RhCl(PF₃)₂⁺ → Cl⁺ + Rh(PF₃)₂ in the gas phase / ωB97M-V//ωB97X-D3(BJ) (remark: not checked against measurements) / energy change on dissociation at 0 K 7.76 eV
gas-phase dissociation TeHPh⁻ → TeH⁻ + Ph / ωB97M-V//ωB97X-D3(BJ) (remark: not checked against measurements; the ion is at best metastable) / energy change on dissociation at 0 K 0.54 eV
reaction BaBr⁺(g) → Ba(g) + Br⁺(g) / ωB97M-V//ωB97X-D3(BJ) (remark: not checked against measurements) / energy change on dissociation at 0 K 10.67 eV
gas-phase dissociation Sn(OH)(dmap)⁺ → Sn(OH) + dmap⁺ (rearranged), dmap: 1-dimethylamino-2-propoxo / ωB97M-V//ωB97X-D3(BJ) (remark: not checked against measurements) / energy change on dissociation at 0 K 1.11 eV
gas-phase dissociation Hf(OMe)4(AsH3)⁺ (rearranged) → Hf(OMe)4⁺ + AsH3 / ωB97M-V//ωB97X-D3(BJ) (remark: not checked against measurements) / energy change on dissociation at 0 K 1.91 eV
gas-phase dissociation Ga(allyl)⁺ → Ga + allyl⁺ / ωB97M-V//ωB97X-D3(BJ) (remark: not checked against measurements) / energy change on dissociation at 0 K 3.01 eV
gas-phase dissociation YCl3(OMe2)⁻ → YCl3⁻ + Me2O / ωB97M-V//ωB97X-D3(BJ) (remark: not checked against measurements) / energy change on dissociation at 0 K 0.35 eV
reaction SbS₂⁺(g, rearranged) → SbS(g) + S⁺(g) / ωB97M-V//ωB97X-D3(BJ) (remark: not checked against measurements) / energy change on dissociation at 0 K 5.45 eV
the gas-phase dissociation Sn(dmamp)2⁺ → Sn(dmamp) + dmamp⁺ (rearranged), dmamp: 1-dimethylamino-2-methyl-2-propoxo / ωB97M-V//ωB97X-D3(BJ) (remark: not checked against measurements) / energy change on dissociation at 0 K 2.00 eV
gas-phase dissociation YCl3(SMe2)⁺ → YCl3⁺ + Me2S / ωB97M-V//ωB97X-D3(BJ) (remark: not checked against measurements) / energy change on dissociation at 0 K 2.53 eV
the gas-phase dissociation TiCl(NH3)⁺ → TiCl⁺ + NH3 / ωB97M-V//ωB97X-D3(BJ) (remark: not checked against measurements) / energy change on dissociation at 0 K 2.21 eV
CrCl₃⁻ formation by gas-phase elimination of atomic Cl from CrCl₄⁻ / ωB97M-V//ωB97X-D3(BJ) (remark: not checked against measurements; unsure, as CCSD(T) disagrees) / energy change on dissociation at 0 K 2.74 eV